Calculated properties

compound & method & remark & migration barrier of the pair of substitutional Co and a vacancy on Ru sites (along [1-100]) [eV] & migration barrier of the pair of substitutional Co and a vacancy on Ru sites (along [11-2-3]) [eV] & migration barrier of the Co interstitial or interstitialcy (along [1-100]) [eV] & migration barrier of the Co interstitial or interstitialcy (along [11-2-3]) [eV] \\
\hline
Co diffusion along the (11-22)[1-100] symmetric tilt grain boundary in hcp Ru & DFT (PBEsol) & the same calculation in r2SCAN missed its lab check & 2.05 & 1.36 & 2.93 & 2.64 \\